Computed values

β-Pd2As (r2SCAN structure) was studied in LAK + Boltzmann transport with a constant mean free path (remark: the same calculation in r2SCAN missed its lab check), where its ordinary weak-field Hall coefficient at 295 K (negative if electron-like) (field along a) equals -0.273 ×10⁻¹⁰ m³/C, its ordinary weak-field Hall coefficient at 295 K (negative if electron-like) (field along c) equals -0.037 ×10⁻¹⁰ m³/C and its ordinary weak-field Hall coefficient at 295 K (negative if electron-like) (averaged over directions) equals -0.195 ×10⁻¹⁰ m³/C.
a Mo monomer on Cu(110) was studied in r2SCAN+rVV10 (remark: functionals disagree on its spin), where its distance to the nearest Cu atom (at the easiest hop's saddle) equals 2.45 Å, its height above the clean surface's outermost atom (at the easiest hop's saddle) equals 1.35 Å, its Bader charge (at the easiest hop's saddle) equals 0.41 e and its magnitude of its Hirshfeld spin moment (at the easiest hop's saddle) equals 3.70 μB.
a free-standing ZrO2 slab (parent phase: polar orthorhombic Pca21, orientation: (010), cation layers: 6) (polar axis c, with 2 × (O replaced by 2 F) on each face per 27 Å² cell) was studied in one-shot HSE06 on r2SCAN+rVV10 orbitals and geometries (remark: not checked against measurements; it may have no barrier to the lower form; only metastable; the k-mesh can miss a band edge), where its electron affinity (from the bulk band edge, face with the higher vacuum level) equals 4.88 eV and its electron affinity (from the bulk band edge, face with the lower vacuum level) equals 3.07 eV.
Within optB88-vdW//r2SCAN+rVV10, the reaction [C4H7O2]* + HfCl4 → Cl* + [C4H7O2]HfCl3 at a full inhibitor layer of butanoic acid (bound by nPrCOOH + OH* → C4H7O2* + H2O; 3.4 per nm²) on amorphous SiO2 with 4.1 OH per nm² (1.45 nm² cell) (remark: not checked against measurements; one patch of a glass that a learned potential made; the slab has a lower form) is found to have a reaction energy (from the separated reactants to the adsorbed products) of -1.29 eV.
Within LDA on r2SCAN+rVV10 geometries, H-for-O substitution at the (100)-plane 180° ferroelectric domain wall in o-phase (Pca2_1) HfO2 (with the tetragonal pattern reversed and the polar layers in register, charge +1, defect at (0.25, 0.75, 0.25) of the non-polar parent's cell, 3-fold O site, one defect per 51 Å² of wall, wall moving with oxygen crossing the cation plane) (remark: not checked against measurements) is found to have a barrier for the same area of wall without the defect of 0.124 eV.
dissociative electron attachment to gas-phase MoF2Cl2 yielding MoF2Cl⁻ + Cl was studied in r2SCAN-D4//ωB97X-D3(BJ) (remark: not checked against measurements), where its thermochemical threshold energy at 0 K equals 1.96 eV.
The step along [1-11] on the (110) surface of ruthenium aluminide (No. 221) (unreconstructed, one layer high) was studied in r2SCAN+rVV10 on rescaled PBEsol geometries (remark: this method missed its lab check; run without spin, though a magnetic state lies lower), where its step formation energy per length (extrapolated to an isolated step from terraces 6.1 to 13.4 Å wide) equals 169.2 meV/Å.
Within r2SCAN + spin-orbit coupling, YNi4B (No. 191) (remark: not checked against measurements) is found to have a squared Drude plasma energy (along a) of 7.85 eV² and a squared Drude plasma energy (along c) of 23.6 eV².